Calculations on substitutional Ti on a Si site at the C54 TiSi2(001)/N-terminated wurtzite AlN(000-1) coincidence interface (substituting for Si 1.1 Å from the interface plane, one antisite atom per 0.79 nm², matched at 4:9 surface cells, rotated by 0.1°, AlN strained by 2.5% and 1.9%, with a the shortest axis and c the longest) with DFT (r2SCAN) (remark: not checked against measurements; an idealized interface, with no sites tried inside the AlN; the antisite atom relaxes over 1 Å off that site) yield an E_seg vs. substitutional solute in bulk TiSi2 (E_seg < 0: segregation favored) of -1.18 eV.
Calculations on Mn substituting for Ti at the coincidence interface of C54 TiSi2(001) with Si-terminated 3C-SiC(111) (substituting for Ti 3.4 Å from the interface plane, one solute atom per 0.59 nm², matched at 3:7 surface cells, rotated by 10.7°, SiC strained by 1.6% and 1%, with a the shortest axis and c the longest) with DFT (r2SCAN) (remark: not checked against measurements; an idealized interface, with no sites tried inside the SiC) yield an E_seg vs. substitutional solute in bulk TiSi2 (E_seg < 0: segregation favored) of -0.52 eV.
With DFT-PBEsol, we obtain for Ru-for-Si substitutional defect at the coincidence heterointerface between C54 TiSi2(001) and Ti-terminated TiN(111) (1.38 nm² per solute atom, 7:19 coincidence of surface unit cells, 4.2° in-plane rotation, strain in TiN of -3.1% and -3.6%, a-axis shortest and c-axis longest) (remark: not checked against measurements; an idealized interface, with no sites tried inside the TiN; may depend strongly on the coverage; the host has moments that may be an artifact; the interface was relaxed in a higher electronic state; the solute relaxes over 1 Å off that site) an E_seg at the most stable segregation site, relative to a substitutional site in bulk TiSi2 (negative if bound) of -1.91 eV.
Calculations on Co_Ti at the coherent C54-TiSi2(001)/O-terminated SiO2(0001) (α-quartz) interface (0.59 nm² per solute atom, 1:1 coincidence of surface unit cells, 0.1° in-plane rotation, strain in SiO2 of -2.9% and -3.4%, a-axis shortest and c-axis longest) with RPBE (remark: not checked against measurements; an idealized interface, with no sites tried inside the SiO2) yield an E_seg at the most stable segregation site, relative to a substitutional site in bulk TiSi2 (negative if bound) of -0.96 eV.
Calculations on manganese substituted on a Ti site at the CSL interface between C54-type TiSi2(001) and bilayer graphene (substituting for Ti 3.7 Å from the interface plane, one solute atom per 0.59 nm², matched at 1:4 surface cells, rotated by 0.1°, graphene strained by -2.8% and -3.4%, with a the shortest axis and c the longest) with r2SCAN+rVV10 (remark: not checked against measurements; an idealized interface, with no sites tried inside the graphene) yield an E_seg vs. substitutional solute in bulk TiSi2 (E_seg < 0: segregation favored) of 0.02 eV.
With DFT (r2SCAN), we obtain for substitutional Ru on Si sites at the (113) twin boundary of C54-TiSi2 (Si-site substitution at a distance of 0.6 Å from the boundary plane, 0.72 nm² per solute atom, lattice parameters ordered a < b < c) (remark: not checked against measurements) an E_seg vs. substitutional solute in bulk TiSi2 (E_seg < 0: segregation favored) of -2.44 eV.